First-principles data

Task: estimate the HSE06 at r²SCAN's lattice result for O-site S next to O-site C in m-hafnium oxide (charge -2, at a 4-fold site of O and a 3-fold site of O, C1 symmetry).
Answer: mean distance from C to 4 Hf neighbours (for the defect's C) 2.118 Å